Calculated properties

crystal; space group; method; result
N2Nb3; R-3c, #167; r2SCAN; "niobium 4d occupation number per atom 3.8; mean energy of the filled niobium 4d states measured from the Fermi level -3.43 eV; nitrogen 2p occupation number per atom 4.0; mean energy of the filled nitrogen 2p states measured from the Fermi level -6.25 eV"
Cl6HgRbRh; P312, #149; r2SCAN+rVV10; "mean Rb Bader volume 28.5 Å^3; mean Hg Bader volume 20.4 Å^3; mean Rh Bader volume 13.1 Å^3; mean Cl Bader volume 30.2 Å^3"
CoIrMg2P2; Ibam, #72; r2SCAN; "absolute value of eQV_zz/h at the cobalt nucleus 18.6 MHz; highest nuclear quadrupole resonance frequency of cobalt 3.98 MHz; V_zz(P) -4.94 ×10²¹ V/m²; P quadrupolar asymmetry parameter η_Q 0.04"
GeLa2Pd; P21/m, #11; r2SCAN; "Re ε_r at 633 nm wavelength 2.1; imaginary part of the dielectric constant at a wavelength of 633 nm 17"
Ir3Mg2Nb2; R-3m, #166; r2SCAN; ΔH_f -0.49 eV atom⁻¹
MnNa2S6Sb2; C2/m, #12; r2SCAN; N(E_F) with SOC 0.32 per eV per atom
BaScTe3; C2/m, #12; r2SCAN+rVV10; energy separation between the two highest valence bands 0.18 eV
TiWO4; P2/m; r2SCAN+U; "C11 311 GPa; C12 194 GPa; C13 220 GPa; C22 343 GPa; C23 190 GPa; C33 320 GPa"
SnH5C2PO3; Cc; r2SCAN+rVV10 shifted to the HSE06 gap; "direct absorption onset at α = 1 μm⁻¹ 5.62 eV; calculated absorption onset relative to the band gap 0.54 eV; direct absorption onset at α = 10 μm⁻¹ 5.67 eV; coefficient of direct absorption for 589 nm light 0.00 per μm; maximum theoretical PV efficiency for a 0.5-micrometer-thick absorber (direct absorption only) 0.0 %"
GaPt2Si; P21/m, #11; r2SCAN; volume per atom 15.5 Å^3/atom
Pb2V5O12; P2/c; r2SCAN+U; "average QTAIM charge of Pb 1.50 e; average QTAIM charge of V 2.10 e; average QTAIM charge of O -1.13 e"
SrCd3Ti4O12; Im-3; r2SCAN; "cadmium 4d occupation number per atom 9.9; DOS-weighted average of E − E_VBM over occupied Cd 4d states -6.57 eV; titanium 3d occupation number per atom 2.0; DOS-weighted average of E − E_VBM over occupied Ti 3d states -3.23 eV; oxygen 2p occupation number per atom 5.0; DOS-weighted average of E − E_VBM over occupied O 2p states -2.26 eV"